Calculated properties

[PBEsol on HSE06 geometries] monoclinic HfO2 (space group P21/c), Re on Hf's site, charge +2, spin 1/2, about C1 symmetry, nucleus: Hf with 7 O at 2.02 to 2.26 Å, 3.33 Å from the atom with the most spin (remark: hardly checked against measurements for such a metal; the isotropic part lacks core polarization): A_iso(¹⁷⁷Hf) = 10.4 MHz, ¹⁷⁷Hf anisotropic hyperfine parameter b (A∥ = a + 2b) = 0.79 MHz